DFT results

r2SCAN predicts that an O atom (neighbours Ga at 1.91 Å (which has 5 O), Zn at 1.94 Å (3 O), In at 2.12 Å (5 O); 2.93 Å from the defect) at an O vacancy (charge +1; the missing O was bonded to 1 In, 1 Ga and 2 Zn; nearest metals Ga at 1.6 Å, In at 2.1 Å, Zn at 2.5 Å, Zn at 2.5 Å and Zn at 3.7 Å) in amorphous InGaZnO₄ generated with a cooling rate of 3 K/ps (remark: a learned potential made the glass; this form is never the stable one in HSE06) has a spin-up minus spin-down s-electron count in the atomic PAW sphere of 0.005 electrons and a np↑ − np↓ within the atomic PAW sphere of 0.066 electrons.